First-principles data

Formula; Space group; System; Theory; Result
Si4S7O; P1, No. 1; -; r2SCAN meta-GGA; mean atomic volume 21.5 Å^3/atom
tetragonal Cu3AsS4; -; +2% [100] uniaxial strain; DFT (PBEsol); lowest ω_opt(Γ) (< 0 if imaginary) 75.08 cm⁻¹
ZnAgSc2Ba; I4mm, No. 107; -; HSE06 hybrid DFT; theoretical bandgap energy 0.00 eV
RbCs3S2; P-4m2, No. 115; -; DFT-LDA; harmonic mean of the directional hole effective masses 2.036 m_e